Simulation summary

formula  space group  functional  result
YPd$_4$As$_2$  P4$_2$/mnm, tetragonal  DFT-r2SCAN  mean atoms-in-molecules (AIM) basin volume for Y 15.7 Å3; mean atoms-in-molecules (AIM) basin volume for Pd 16.9 Å3; mean atoms-in-molecules (AIM) basin volume for As 18.2 Å3
K$_3$InI$_4$  Cmmm, orthorhombic  r²SCAN+rVV10  mean atoms-in-molecules (AIM) basin volume for K 22.8 Å3; mean atoms-in-molecules (AIM) basin volume for In 33.3 Å3; mean atoms-in-molecules (AIM) basin volume for I 59.9 Å3
C$_{12}$H$_{10}$Br$_2$N$_2$Zn  P-1, triclinic  r²SCAN+rVV10  mean atoms-in-molecules (AIM) basin volume for N 13.7 Å3; mean atoms-in-molecules (AIM) basin volume for H 6.4 Å3; mean atoms-in-molecules (AIM) basin volume for Zn 12.7 Å3; mean atoms-in-molecules (AIM) basin volume for C 10.5 Å3; mean atoms-in-molecules (AIM) basin volume for Br 40.2 Å3
Zr4TiNi  P4/mcc  DFT-r2SCAN  mean atoms-in-molecules (AIM) basin volume for Zr 20.2 Å3; mean atoms-in-molecules (AIM) basin volume for Ti 21.1 Å3; mean atoms-in-molecules (AIM) basin volume for Ni 19.5 Å3
ZnGeTeO$_6$  P312, trigonal  DFT-r2SCAN  mean atoms-in-molecules (AIM) basin volume for Zn 9.3 Å3; mean atoms-in-molecules (AIM) basin volume for Ge 6.0 Å3; mean atoms-in-molecules (AIM) basin volume for Te 8.4 Å3; mean atoms-in-molecules (AIM) basin volume for O 12.2 Å3
C$_{10}$H$_{14}$N$_2$O$_3$  P-1, triclinic  r²SCAN+rVV10  mean atoms-in-molecules (AIM) basin volume for C 9.2 Å3; mean atoms-in-molecules (AIM) basin volume for H 5.6 Å3; mean atoms-in-molecules (AIM) basin volume for O 16.2 Å3; mean atoms-in-molecules (AIM) basin volume for N 9.0 Å3
NiRhIr2  I-4m2  DFT-r2SCAN  mean atoms-in-molecules (AIM) basin volume for Ni 9.7 Å3; mean atoms-in-molecules (AIM) basin volume for Rh 13.2 Å3; mean atoms-in-molecules (AIM) basin volume for Ir 15.1 Å3
Sr2Ir4Ge3Sb  P-4m2  DFT-r2SCAN  mean atoms-in-molecules (AIM) basin volume for Sr 17.1 Å3; mean atoms-in-molecules (AIM) basin volume for Ir 23.6 Å3; mean atoms-in-molecules (AIM) basin volume for Ge 15.9 Å3; mean atoms-in-molecules (AIM) basin volume for Sb 19.4 Å3
Fe$_2$CoPdN  P4/mmm, tetragonal  DFT-r2SCAN  mean atoms-in-molecules (AIM) basin volume for Fe 9.9 Å3; mean atoms-in-molecules (AIM) basin volume for Co 10.3 Å3; mean atoms-in-molecules (AIM) basin volume for Pd 17.6 Å3; mean atoms-in-molecules (AIM) basin volume for N 8.5 Å3
ZnCr2VO6  P1  r²SCAN+U  mean atoms-in-molecules (AIM) basin volume for Zn 9.0 Å3; mean atoms-in-molecules (AIM) basin volume for Cr 7.7 Å3; mean atoms-in-molecules (AIM) basin volume for V 7.0 Å3; mean atoms-in-molecules (AIM) basin volume for O 11.3 Å3
C$_{21}$H$_{17}$NO  Pc, monoclinic  r²SCAN+rVV10  mean atoms-in-molecules (AIM) basin volume for C 10.5 Å3; mean atoms-in-molecules (AIM) basin volume for H 6.3 Å3; mean atoms-in-molecules (AIM) basin volume for O 17.7 Å3; mean atoms-in-molecules (AIM) basin volume for N 11.7 Å3
Sc$_2$RuAl$_3$  R-3m, rhombohedral  DFT-r2SCAN  mean atoms-in-molecules (AIM) basin volume for Sc 11.9 Å3; mean atoms-in-molecules (AIM) basin volume for Ru 32.9 Å3; mean atoms-in-molecules (AIM) basin volume for Al 15.3 Å3
Ba$_2$MnHfTe$_5$  Cmc2$_1$, orthorhombic  r²SCAN+rVV10  mean atoms-in-molecules (AIM) basin volume for Ba 28.2 Å3; mean atoms-in-molecules (AIM) basin volume for Mn 16.3 Å3; mean atoms-in-molecules (AIM) basin volume for Hf 15.7 Å3; mean atoms-in-molecules (AIM) basin volume for Te 43.8 Å3
KGdFeO$_3$  Cmcm, orthorhombic  r²SCAN+U  mean atoms-in-molecules (AIM) basin volume for K 21.7 Å3; mean atoms-in-molecules (AIM) basin volume for Gd 15.0 Å3; mean atoms-in-molecules (AIM) basin volume for Fe 12.9 Å3; mean atoms-in-molecules (AIM) basin volume for O 18.0 Å3
Ba2Ti7O16  R-3  DFT-r2SCAN  mean atoms-in-molecules (AIM) basin volume for Ba 20.4 Å3; mean atoms-in-molecules (AIM) basin volume for Ti 7.0 Å3; mean atoms-in-molecules (AIM) basin volume for O 11.8 Å3
Y3Ru4Ga4  I-43m  DFT-r2SCAN  mean atoms-in-molecules (AIM) basin volume for Y 17.4 Å3; mean atoms-in-molecules (AIM) basin volume for Ru 20.9 Å3; mean atoms-in-molecules (AIM) basin volume for Ga 19.7 Å3
TmPdGa  Pnma, orthorhombic  DFT-r2SCAN  mean atoms-in-molecules (AIM) basin volume for Tm 15.6 Å3; mean atoms-in-molecules (AIM) basin volume for Pd 23.3 Å3; mean atoms-in-molecules (AIM) basin volume for Ga 17.7 Å3
Sr6PtAu5  Cmmm  DFT-r2SCAN  mean atoms-in-molecules (AIM) basin volume for Sr 19.1 Å3; mean atoms-in-molecules (AIM) basin volume for Pt 35.6 Å3; mean atoms-in-molecules (AIM) basin volume for Au 34.8 Å3
RbK2Tl3Br6  C2/m  r²SCAN+rVV10  mean atoms-in-molecules (AIM) basin volume for Rb 28.5 Å3; mean atoms-in-molecules (AIM) basin volume for K 22.1 Å3; mean atoms-in-molecules (AIM) basin volume for Tl 33.6 Å3; mean atoms-in-molecules (AIM) basin volume for Br 43.8 Å3
YRu$_2$B$_2$  I4/mmm, tetragonal  DFT-r2SCAN  mean atoms-in-molecules (AIM) basin volume for Y 15.2 Å3; mean atoms-in-molecules (AIM) basin volume for Ru 18.2 Å3; mean atoms-in-molecules (AIM) basin volume for B 11.1 Å3
CaLaMgZn  F-43m, cubic  DFT-r2SCAN  mean atoms-in-molecules (AIM) basin volume for Ca 16.3 Å3; mean atoms-in-molecules (AIM) basin volume for La 30.6 Å3; mean atoms-in-molecules (AIM) basin volume for Mg 30.0 Å3; mean atoms-in-molecules (AIM) basin volume for Zn 35.9 Å3
In$_3$VF$_6$  Pnnm, orthorhombic  r²SCAN+U  mean atoms-in-molecules (AIM) basin volume for In 28.7 Å3; mean atoms-in-molecules (AIM) basin volume for V 7.8 Å3; mean atoms-in-molecules (AIM) basin volume for F 14.8 Å3
YAgGa  C2/m, monoclinic  DFT-r2SCAN  mean atoms-in-molecules (AIM) basin volume for Y 16.5 Å3; mean atoms-in-molecules (AIM) basin volume for Ag 24.5 Å3; mean atoms-in-molecules (AIM) basin volume for Ga 22.0 Å3
ZnMoN2  P63mc  DFT-r2SCAN  mean atoms-in-molecules (AIM) basin volume for Zn 10.3 Å3; mean atoms-in-molecules (AIM) basin volume for Mo 10.6 Å3; mean atoms-in-molecules (AIM) basin volume for N 10.6 Å3
Cs$_5$AuI$_4$  I4/m, tetragonal  r²SCAN+rVV10  mean atoms-in-molecules (AIM) basin volume for Cs 42.1 Å3; mean atoms-in-molecules (AIM) basin volume for Au 55.0 Å3; mean atoms-in-molecules (AIM) basin volume for I 63.4 Å3
K$_2$Cd(N$_3$)$_4$  C2/m, monoclinic  DFT-r2SCAN  mean atoms-in-molecules (AIM) basin volume for K 20.2 Å3; mean atoms-in-molecules (AIM) basin volume for Cd 15.6 Å3; mean atoms-in-molecules (AIM) basin volume for N 15.0 Å3
Pd$_8$Bi$_2$Se  C2/m, monoclinic  DFT-r2SCAN  mean atoms-in-molecules (AIM) basin volume for Pd 16.8 Å3; mean atoms-in-molecules (AIM) basin volume for Bi 20.0 Å3; mean atoms-in-molecules (AIM) basin volume for Se 15.7 Å3
ScZrGe  I4/mmm  DFT-r2SCAN  mean atoms-in-molecules (AIM) basin volume for Sc 12.7 Å3; mean atoms-in-molecules (AIM) basin volume for Zr 19.1 Å3; mean atoms-in-molecules (AIM) basin volume for Ge 28.1 Å3
YCuMgSe$_3$  Cmcm, orthorhombic  DFT-r2SCAN  mean atoms-in-molecules (AIM) basin volume for Y 14.8 Å3; mean atoms-in-molecules (AIM) basin volume for Cu 14.1 Å3; mean atoms-in-molecules (AIM) basin volume for Mg 7.0 Å3; mean atoms-in-molecules (AIM) basin volume for Se 31.8 Å3
TiV$_4$Fe  C2/m, monoclinic  DFT-r2SCAN  mean atoms-in-molecules (AIM) basin volume for Ti 10.8 Å3; mean atoms-in-molecules (AIM) basin volume for V 13.5 Å3; mean atoms-in-molecules (AIM) basin volume for Fe 16.9 Å3
Y$_2$MnAl$_3$  P6$_3$/mmc, hexagonal  DFT-r2SCAN  mean atoms-in-molecules (AIM) basin volume for Y 17.1 Å3; mean atoms-in-molecules (AIM) basin volume for Mn 20.9 Å3; mean atoms-in-molecules (AIM) basin volume for Al 21.9 Å3
ZrOsGe  P-62m, hexagonal  DFT-r2SCAN  mean atoms-in-molecules (AIM) basin volume for Zr 13.2 Å3; mean atoms-in-molecules (AIM) basin volume for Os 20.5 Å3; mean atoms-in-molecules (AIM) basin volume for Ge 16.1 Å3